Calculated properties

| Compound | Symmetry | Case | Method | Remark | Result |
|---|---|---|---|---|---|
| ferroelectric LiTaO3 | R3c | Ru substituting for Ta | r²SCAN with HSE06 band edges | a further charge may be stable | most positive stable charge state 3 e; minimum stable charge state -3 e |
| o-HfO2 | Pca21 | N substituting for O, charge 0, spin 1/2, on the O site with 3 Hf at a mean 2.10 Å, about C1 symmetry, nucleus: Hf with 6 O at 2.04 to 2.27 Å and 1 N at 2.18 Å, 2.18 Å from the atom with the most spin | HSE | the electron may be partly the host's own | atomic spin population (Voronoi partitioning) -0.006 electrons; local s-channel spin population (PAW-sphere projection) -0.001 electrons; d contribution to the site's PAW-sphere spin magnetisation -0.007 electrons |
| baddeleyite (ZrO2) | - | As substituting for Zr, charge -2, spin 1/2, about C1 symmetry, nucleus: Zr with 7 O at 2.06 to 2.28 Å, 3.16 Å from the atom with the most spin | HSE | this charge is never the stable one; the isotropic part lacks core polarization | ⁹¹Zr anisotropic hyperfine coupling constant b (A∥ = a + 2b) 0.33 MHz |
| interfacial O interstitial in the coincidence cell of tetragonal WSi2(110) on Ta-terminated WC-type TaN(0001) | - | Γ = 1/0.71 atoms/nm², 4:9 interface supercell, twisted by 0.2°, TaN lattice strained 3.1% and 2.3% | r²SCAN | not checked against measurements; an idealized interface, with no sites tried inside the TaN; the host has moments that may be an artifact; the conductor would break within itself first | bulk-to-free-surface segregation energy of an interstitial solute, bulk WSi2 to WSi2 fracture surface (negative ⇒ segregation favoured) -4.95 eV |
| aqueous [Cu(C2H3N3)(H2O)5]²⁺ ion | - | octahedral, doublet, ligand bound by 1 ring N, protonated at ring N; ligand, in any protonation state: 1,2,3-triazole | ωB97M-V/SMD//B3LYP-D4 with 12 explicit outer waters | - | total intrinsic atomic orbital (IAO) charge on the outer waters 0.47 e |
| YNi2Si2 | I4/mmm | - | r²SCAN+SOC | not checked against measurements | Fermi surface area (both spin channels included) 29.4 Å⁻²; average Fermi velocity 5.41 ×10⁵ m/s; Fermi-level DOS per atom 0.626 states/(eV atom) |
| OH group replacing one Se atom in a suspended 1T-SnSe2 monolayer | - | - | dielectric-dependent range-separated hybrid r²SCAN | - | q at E_F = E_VBM + E_g/2 1 e; maximum stable charge state 1 e; lowest stable charge state 0.00 e |
| α-cristobalite SiO2(101) with an initial single-silanol density of 4.9 nm⁻², following HF adsorption at 1.2 nm⁻² | - | removal of one surface atom as H2O(g), 1.63 nm^2 surface supercell | rev-vdW-DF2//r²SCAN+rVV10 | not checked against measurements; an upper bound | ΔE_removal at the most favorable site found, with any ligands drawn from the surface 0.67 eV |
| amorphous InGaZnO4 | - | O atom (bonded to 2 Ga and 2 Zn at 1.82 to 2.27 Å), pristine structure from quench run 2 | HSE06 on r²SCAN geometries | such values missed their lab check; a learned potential made the glass | C_Q(¹⁷O) 4.40 MHz |
| HCOOH* dissociation to COOH* + H* on CH2CHCH2/Mo(110) with 2.7 CH2CHCH2 species/nm² | - | cell cross-section 1.12 nm^2 | harmonic transition-state theory on optB88-vdW//rev-vdW-DF2 | the same calculation in rev-vdW-DF2 missed its lab check on clean surfaces' barriers; any barrier to entering the layer is left out | log10(reaction probability per collision from the gas) at 300 °C, site blocking by the layer ignored 0.0 |
| o-HfO2 (Pca2₁, polar) with 6.25% of O sites vacant and uncompensated | - | σ = 0, Hf32O60 simulation cell, monodomain, direction 1 = longest axis, direction 3 = +P defined from the fluorite structure | LDA | not checked against measurements | d33 piezoelectric coefficient -6.4 pm/V; d31 piezoelectric coefficient -0.2 pm/V; d32 piezoelectric coefficient -1.8 pm/V; d15 piezoelectric coefficient -0.6 pm/V; d24 piezoelectric coefficient 8.2 pm/V; d33,f with in-plane substrate clamping, along c -7.14 pm/V |
| polar orthorhombic (Pca21) HfO2 with Mg on 9.38% of the cation sites and compensating vacancies on 4.69% of the O sites | - | stress-free, one quasi-random Hf29Mg3O61 cell, single domain, axis 1 the long one and 3 along the polarization as counted from fluorite | r²SCAN+rVV10 | not checked against measurements; functionals disagree widely | piezoelectric stress constant e33 -0.91 C/m2 |
| V_O centre in the near-interface region of the Al2O3/4H-SiC(0001) system | - | 4.8 Å from the Si-face 4H-SiC (0001) interface (interface 1) into the amorphous Al2O3, bonded to 4 Al | TASK | one site in one model; a lower structure may be missing; the same calculation in HSE06 missed its lab check | +2/0 trap level above the valence band edge of 4H-SiC 1.39 eV |
| [GeF6]²⁻(aq) | - | octahedral structure, 2S + 1 = 1 | ωB97M-V/SMD//B3LYP-D4 with no outer waters | - | IAO charge on Ge 1.89 e; mean q_IAO per F ligand -0.65 e |
| Cu at the Σ5 symmetric tilt grain boundary on the (310) plane with [001] tilt axis in fcc Rh | - | one solute per 0.91 nm² of boundary area | r²SCAN | only its sign was checked against measurements | ΔW_sep per solute atom (Rice-Wang), solute at the most stable site of either fracture surface, negative for embrittlement -0.58 eV; change in ideal work of separation per area, solute in its most stable free-surface site on either side -0.10 J m-2 |
| InP | P63mc | glide on (10-10) with slip vector 1/3[-12-10], cut between adjacent atomic planes with a spacing of 2.41 Å | HSE06 on r²SCAN geometries | not checked against measurements | unstable stacking energy, atoms relaxed only perpendicular to the fault plane 1063 mJ/m² |